{"formula": "N2 on Si-terminated NbSi2(10-12) with 5.9 N atoms per nm² preadsorbed", "case": "supercell area of 1.53 nm²", "xc": "rev-vdW-DF2", "remark": "the surface itself rearranges; the layer rearranges into a lower form than its reference", "shortest N–Si bond length between adsorbate and surface [Å]": 1.75, "shortest N–Nb bond length between adsorbate and surface [Å]": 2.19, "d_N–N of the adsorbed species [Å]": 1.40}